Calculated properties

| Crystal | System | Functional | Remark | Decadic logarithm of the forward rate coefficient in s⁻¹ at 200 °C | Decadic logarithm of the forward rate coefficient in s⁻¹ at 300 °C | Decadic logarithm of the forward rate coefficient in s⁻¹ at 400 °C | log₁₀(k_−1/s⁻¹), reverse step, per site with θ = 1 for each reacting adsorbate, T = 300 °C | log10 of the reactive sticking probability at 300 °C |
|---|---|---|---|---|---|---|---|---|
| reaction Ni(iPr-dad)2* → Ni(iPr-dad)* + iPr-dad* on Al/Ni-terminated NiAl(110) | iPr-dad: 1,4-diisopropyl-1,4-diazabutadiene | harmonic transition-state theory on rev-vdW-DF2 | this method missed its lab check on barriers; DFT didn't follow the whole path | 5.3 | 6.5 | 7.4 | -7.7 | -2.2 |